Calculated properties

The reaction O-Sn(tBu)(NMe2)2* + H2O → O-Sn(tBu)(NMe2)(OH)* + HNMe2 (co-reactant's ligand exchange; following O-H* + Sn(tBu)(NMe2)3 → O-Sn(tBu)(NMe2)2* + HNMe2; the grafted Sn is bonded to one O of the surface) on α-cristobalite SiO2(101) with 4.9 single silanols per nm² (1.63 nm² cell) was studied in RPBE//r2SCAN+rVV10 (remark: r2SCAN+rVV10 missed its lab check on barriers), where its E(TS) − E(adsorbed reactants) equals 0.38 eV, its transition-state energy relative to the separated reactants equals 0.10 eV, its reverse energy barrier from the product state before desorption equals 0.31 eV and its overall energy barrier including desorption (largest rise from any state to a subsequent one) equals 0.38 eV.

The reaction Si-H* + TaF5 → Si-TaF4* + HF (ligand exchange on a hydrogen-ended surface) on Si(100)-(2×1), with one H on each dimer atom (1.18 nm² cell) was studied in rev-vdW-DF2//r2SCAN+rVV10 (remark: not checked against measurements), where its E(TS) − E(adsorbed reactants) equals 1.62 eV, its transition-state energy relative to the separated reactants equals 1.10 eV, its reverse energy barrier from the product state before desorption equals 0.25 eV and its overall energy barrier including desorption (largest rise from any state to a subsequent one) equals 1.62 eV.

Within HSE06-D3(BJ)//r2SCAN+rVV10 with a ωB97M-V cluster correction, the etch step (*Ge)2GeBr2 + HBr(g) → (*Ge)GeBr3 + *GeH (HBr breaking the Ge-Ge back bond; once the site has reacted with 1 HBr) on Ge(111) with a single hydrogen atom chemisorbed on each first-layer germanium atom (in-plane cell area of 1.25 nm²) (remark: r2SCAN+rVV10 missed its lab check on barriers) is found to have an E(TS) − E(adsorbed reactants) of 2.06 eV, a transition-state energy relative to the separated reactants of 1.80 eV and a reverse activation barrier of 1.91 eV.